DFT results

Crystal	Space group	System	Functional	Remark	Result
Ag2CuSn(010) surface	P21/m, #11	4.5 Å film	DFT-PBEsol	-	vacuum work function 4.5 eV
HfS2	-	sheet	HSEsol	-	ionization energy 6.9 eV
PbSe	Cmcm, #63	sheet, 4 layers	DFT (LDA)	-	ionization energy 4.7 eV
CdHgSe2(11-20) surface	P3m1, #156	8.7 Å film	DFT-PBEsol	-	ionization energy 5.6 eV
SnGe	F-43m	-	revPBE	-	density of electronic states g(E) within roughly 0.4 eV on either side of the Fermi level 0.076 states/eV per atom
Ge5SiAsP5	-	sheet	DFT-r2SCAN	doubtful	ionization energy 5.9 eV
CsCl-type YRh	-	Ir substitutional on Rh (Ir_Rh), 12.5% Ir	DFT-PBE	doubtful: the k-mesh, or the interpolation on it, may be too coarse	density of electronic states g(E) within roughly 0.4 eV on either side of the Fermi level 0.473 states/eV per atom
NiCuZn2	Pmmm, #47	-	DFT-PBEsol	without LO-TO splitting	highest-frequency Γ mode without LO–TO splitting 248 cm^-1
Cd4ZnSe3S2	Cm, #8	-	PET-OMAD-S (machine-learned potential)	-	formation enthalpy -0.6 eV per atom
GeSiCSn	R3m, #160	P substitutional on C (P_C), 1 in 7	DFT-r2SCAN	doubtful	density of electronic states g(E) within roughly 0.4 eV on either side of the Fermi level 0.130 states/eV per atom
L12 AlCo3	-	-	DFT-PBEsol	-	density of electronic states g(E) within roughly 0.4 eV on either side of the Fermi level 1.401 states/eV per atom; spin polarization P close to the Fermi level -74.41 %; largest local spin magnetic moment μ_spin 1.347 Bohr magnetons
wurtzite SnC	-	Sb substitutional on Sn (Sb_Sn), 1 in 18	optB88-vdW	-	energy of substitution 2.0 eV
TiIrO4	Cmmm, #65	neutral H in an interstitial position (H_i), 24-atom cell, from the pure elements	r2SCAN+rVV10	doubtful: it includes the strain energy of another functional's geometry	formation enthalpy -0.5 eV
Ti3SnO8	Immm, #71	N substitutional on O (N_O) (site 1 of 3), 3.12% N	DFT-PBEsol	-	calculated E_gap (HOMO-LUMO) 0.707 eV
TiTaNbC3	P3m1, #156	vanadium substitutional on Ta, 1 in 4	DFT-PBE	-	density of electronic states g(E) within roughly 0.4 eV on either side of the Fermi level 0.344 states/eV per atom
Mg6S2Se3Te	P3m1	Cl substituting for Se (site 1 of 3), 1 in 12	r2SCAN0	doubtful	total spin magnetic moment of the cell 0.000 Bohr magnetons; largest local spin magnetic moment μ_spin 0.000 Bohr magnetons